r²SCAN predicts that MnFeCo2Ni4 in Pmm2 (-4.5% biaxial (001) strain at constant perpendicular cell length) has an average nearest-neighbor distance of 2.390 Å, a min. Mn–1NN distance of 2.390 Å and a longest Mn bond length in the first coordination shell of 2.495 Å.

PET-OMat-S (machine-learned potential) gives HfPd6Ag in Amm2 a shear modulus (VRH average) of 52.22 GPa, a VRH Young's modulus of 140.4 GPa, a maximum phonon frequency at Γ (simulation cell) of 198.8 1/cm, a relative energy vs. P4/mmm ordering of 7.051 meV/atom, a νH of 0.344 and a longitudinal wave velocity of the polycrystalline aggregate of 4.286 km s⁻¹.